Computed values

monoclinic wolframite-type CuWO₄ [P2/c, No. 13] (double counting: following, kelvin: 600) was studied in r²SCAN+DMFT at 600 K, paramagnetic, where its largest long-lived local moment along one axis in paramagnetic DMFT equals 0.86 μB and its maximum root-mean-square z component of the instantaneous local moment in DMFT equals 0.95 μB.

The (011̄1) surface plane of HfMnSb₂ [P3̄m1, No. 164] was studied in r²SCAN, where its E_vac − EF equals 4.63 eV.

The (013) surface of Ga3SiCN3 [Pm] was studied in r²SCAN, where its E_surf equals 2.19 J m⁻².

Sr₂CuGa₃ [Fmmm, No. 69] was studied in r²SCAN, where its shear modulus equals 27 GPa and its elastic modulus (E) equals 68 GPa.

The (201) surface plane of ErMnSi [Pnma, No. 62] was studied in r²SCAN, where its E_vac − EF equals 3.56 eV.

Within r²SCAN+rVV10, PdZrF₆ [R3̄, No. 148] is found to have a net magnetic moment μ of 0.00 μ_B/atom.

The Hᵢ defect in ordered InSb₀.₅As₀.₅ [P4̄m2, No. 115] was studied in a hydrogen-like model (on r²SCAN+rVV10's band mass) (remark: a hydrogen-like estimate), where its depth of the defect's deepest level from the nearer band edge equals 0.00 eV and its donor level below the CBM equals 0.00 eV.

Within r²SCANh, Mg₈Cd₄Zn₃BeS₁₆ [I4̄m2, No. 119] is found to have a volume per atom of 22.0 Å³/atom.

Within r²SCAN+rVV10, the neutral V(Ge) defect in AgGe₃Te₄ [Pm3̄m, No. 221] is found to have a change in net spin moment caused by a single vacancy of 0.00 μB.

Mg4VO5 [I4/m] (ion: Na, by: interstitial, directions: 1) was studied in HSE06 (on a learned potential's structures, which DFT didn't relax again where its forces were small, with any size correction from that potential's own relaxations, and in HSE06's lattice) (remark: here with no correction for the supercell's size), where its HSE06 diffusion barrier for interstitial sodium along the most favourable path equals 0.475 eV.

Within HSE06, LuBi₃O₆ [R3̄, No. 148] is found to have a volume per atom of 17.2 Å³/atom.

Within r²SCAN+U, MgFe₂Sb₂O₉ [Pnma, No. 62] is found to have a largest site-resolved magnetic moment of 4.04 μB, a spontaneous magnetization of 0.00 T and an energy of the lowest non-ferromagnetic order relative to the ferromagnetic state of -81 meV per magnetic atom.